Q: What does PBEsol give for the (100) surface of Tl4InBr5 (I4/m) (15.5 Å film)?
A: The E_vac − E_VBM is 5.01 eV.

Q: What does HSE06 give for the (100) surface of BiMnO3 (Pnma) (slab thickness = 11.2 Å)?
A: The E_vac − E_VBM is 5.88 eV.

Q: What does r2SCAN give for the (010) surface of anticotunnite Li2S (slab thickness = 9.4 Å)?
A: The E_vac − E_VBM is 5.21 eV.

Task: estimate the PBEsol result for a (001)-oriented film of MgZrN2 (film thickness ca. 11 Å, Miller–Bravais indices {11-20} in the underlying hexagonal lattice).
Answer: E_vac − E_VBM 3.69 eV

Q: What does r2SCAN+rVV10 give for a 2D sheet of LiCrBr4 (P2/m) (layer count 1)?
A: The E_vac − E_VBM is 6.68 eV.

Q: What does HSE06 give for the (100) surface of La2NBi (P4/nmm) (slab thickness = 4.8 Å) (remark: doubtful: this k-mesh is coarse for a metal)?
A: The E_vac − E_VBM is 3.35 eV.

Q: What does HSE06 give for the (100) surface of KNa2VO4 (I-42m) (slab thickness = 8.6 Å)?
A: The E_vac − E_VBM is 7.11 eV.

Q: What does r2SCAN give for the (100) surface of ordered Hf0.5Ti0.5S2 (P21) (slab thickness = 11.6 Å)?
A: The E_vac − E_VBM is 6.30 eV.

Task: estimate the r2SCAN result for the (110) surface of B4CO4 (I-4) (8.1 Å film).
Answer: E_vac − E_VBM 7.22 eV

Q: What does PBEsol give for the (11-20) surface of GaAl2BP4 (P3m1) (slab thickness = 3.7 Å)?
A: The E_vac − E_VBM is 5.31 eV.

Q: What does HSE06 give for the (100) surface of RbCaCl3 (I4/mcm) (slab thickness = 7.4 Å)?
A: The E_vac − E_VBM is 7.96 eV.

Q: What does HSE06 give for the (11-20) surface of CdInAsS (R3m) (6.3 Å film)?
A: The E_vac − E_VBM is 5.81 eV.

Q: What does rSCAN give for the (100) surface of ordered GaP0.6As0.4 (Imm2) (slab thickness = 7.8 Å)?
A: The E_vac − E_VBM is 5.54 eV.

Q: What does HSE06 give for the (11-20) surface of CsPrS2 (R-3m) (slab thickness = 4.2 Å) (remark: doubtful: this k-mesh is coarse for a metal)?
A: The E_vac − E_VBM is 5.27 eV.

Task: estimate the LDA result for a sheet of InAsS3.
Answer: E_vac − E_VBM 5.94 eV

Q: What does HSE06 give for the (001) surface of monoclinic GeO2 (slab thickness = 9.6 Å)?
A: The E_vac − E_VBM is 8.78 eV.

Task: estimate the SCAN result for the (110) surface of Mg2MnGaN4 (Pmn21) (slab thickness = 8.5 Å).
Answer: E_vac − E_VBM 3.97 eV

Task: estimate the r2SCAN result for the (110) surface of Bi2Si2O7 (C2/m) (slab thickness = 5.6 Å).
Answer: E_vac − E_VBM 6.50 eV

Q: What does AM05 give for the (010) surface of Rb2TlBr3 (Immm) (slab thickness = 10.1 Å)?
A: The E_vac − E_VBM is 5.20 eV.

Task: estimate the HISS result for a 2D sheet of CrSCl (P3m1) (number of layers: 2) (remark: doubtful).
Answer: E_vac − E_VBM 8.47 eV

Q: What does HSE06 give for a tellurium atom occupying an iodine lattice site in a sheet of CdI2 (1 of 24 replaced)?
A: The E_vac − E_VBM is 6.65 eV.

Q: What does r2SCAN+rVV10 give for the (100) surface of NaNiO2 (Pmmn) (slab thickness = 4.2 Å)?
A: The E_vac − E_VBM is 4.28 eV.

Q: What does HSE06+D3(BJ) give for a 2D sheet of VTeSe4 (C2/m) (layer count 1)?
A: The E_vac − E_VBM is 5.81 eV.

Q: What does PBEsol give for the (010) surface of brookite (TiO2) (slab thickness = 9.2 Å)?
A: The E_vac − E_VBM is 7.92 eV.
Experiment gives TiO2 (phase not stated) an ionisation energy of 7.3 eV.

Q: What does PBEsol give for the (11-20) surface of hexagonal Gd2O2S (slab thickness = 3.8 Å)?
A: The E_vac − E_VBM is 4.81 eV.

Q: What does HSE06+D3 give for a 2D sheet of CeH2P2O6 (P-3m1) (number of layers: 2)?
A: The E_vac − E_VBM is 7.81 eV.

Q: What does r2SCAN+D3(BJ) give for a 2D sheet of SiP (R3m) (number of layers: 4) (remark: doubtful)?
A: The E_vac − E_VBM is 5.29 eV.

Task: estimate the r2SCAN+D3(BJ)-ATM result for the (100) surface of RbNbAsO5Cl (P4/nmm) (slab thickness = 13.4 Å).
Answer: E_vac − E_VBM 7.77 eV

Task: estimate the r2SCAN result for a (001) film of Ce2S3 (about 8 Å thick, with Se for the outermost S).
Answer: E_vac − E_VBM 3.94 eV

Q: What does LDA give for a (100)-oriented film of AgZnVO4 (around 8 angstroms thick, outermost oxygen swapped out for sulfur)?
A: The E_vac − E_VBM is 6.45 eV.

Task: estimate the PBEsol result for the (110) surface of Ag2HgGeS2Te2 (Fmm2) (slab thickness = 15.0 Å).
Answer: E_vac − E_VBM 4.92 eV

Q: What does r2SCAN+D4 give for a 2D sheet of InSiTe3 (P-31m) (layer count 1)?
A: The E_vac − E_VBM is 5.47 eV.